Compound & Symmetry & System & Functional & Electronic density of states near the Fermi level (within about 0.4 eV) [states/eV per atom] \\
\hline
rock-salt ZrN & Fm-3m & Ag substituting for Zr, 1 in 27 & DFT-PBEsol & 0.290 \\